| Formula | Space group | System | Method | Result |
|---|---|---|---|---|
| Ag2Sc2TiS6 | P-31m, no. 162 | temperature: 300 K | r2SCAN meta-GGA | median speed (heat carriers along the best direction) 2.0 km/s; median lifetime (heat carriers along the best direction) 0.69 ps |
| Ba3Hf2O5S2 | I4/mmm, no. 139 | temperature: 300 K | r2SCAN meta-GGA | median speed (heat carriers along the worst direction) 2.3 km/s; median lifetime (heat carriers along the worst direction) 42 ps |
| HgCdO2 | C2/m, no. 12 | temperature: 300 K | r2SCAN meta-GGA | median speed (heat carriers along the best direction) 2.3 km/s; median lifetime (heat carriers along the best direction) 30 ps |
| Mg2Pt3O8 | C2/m, no. 12 | temperature: 600 K | r2SCAN meta-GGA | median speed (heat carriers along the best direction) 2.6 km/s; median lifetime (heat carriers along the best direction) 14 ps |
| YZnSbO | P4/nmm, no. 129 | temperature: 300 K | r2SCAN meta-GGA | median speed (heat carriers along the worst direction) 2.0 km/s; median lifetime (heat carriers along the worst direction) 26 ps |
| YMnInSe3 | P2_1/m, no. 11 | temperature: 300 K | r2SCAN+rVV10 | median speed (heat carriers along the worst direction) 1.0 km/s; median lifetime (heat carriers along the worst direction) 16 ps |
| Ho2Te4O11 | C2/c, no. 15 | temperature: 300 K | r2SCAN meta-GGA | median speed (heat carriers along the best direction) 2.0 km/s; median lifetime (heat carriers along the best direction) 12 ps |
| BaCr(AsO4)2 | C2/m | at 300 K | r2SCAN+U | median speed (heat carriers along the worst direction) 1.8 km/s; median lifetime (heat carriers along the worst direction) 5.1 ps |